First-principles data

Within PBEsol on HSE06 geometries, a Cu-on-Ga substitution in β-Ga2O3 (charge 0, spin 1, on the Ga site with 6 O at a mean 2.00 Å, about Cs symmetry, nucleus: Ga with 6 O at 1.94 to 2.08 Å, 3.07 Å from the atom with the most spin, mean of 2 alike) (remark: the isotropic part lacks core polarization) is found to have an isotropic ⁶⁹Ga hyperfine coupling a of -14.1 MHz and an axial ⁶⁹Ga hyperfine coupling b (A∥ = a + 2b) of 0.22 MHz.

Within r²SCAN on HSE06 geometries, F on O's site next to interstitial F in InGaZnO4 (P2/m) (Ga and Zn ordered in rows, charge +1, spin 1/2, on the O site with 2 Ga and 2 Zn at a mean 1.99 Å, about C1 symmetry, nucleus: Ga with 5 O at 1.89 to 2.09 Å, 3.5 Å from the atom with the most spin) (remark: the isotropic part lacks core polarization; in a test radical the isotropic part was over 25% off the all-electron value) is found to have an isotropic ⁶⁹Ga hyperfine coupling a of -58.3 MHz and an axial ⁶⁹Ga hyperfine coupling b (A∥ = a + 2b) of 1.58 MHz.

Within PBEsol on HSE06 geometries, a Ga vacancy in wurtzite GaN (P6_3mc, No. 186) (charge 0, spin 3/2, about C3v symmetry, nucleus: Ga with 4 N at 1.92 to 1.96 Å, 1.92 Å from the atom with the most spin, mean of 6 alike) (remark: the isotropic part lacks core polarization) is found to have an isotropic ⁶⁹Ga hyperfine coupling a of -26.3 MHz and an axial ⁶⁹Ga hyperfine coupling b (A∥ = a + 2b) of -0.70 MHz.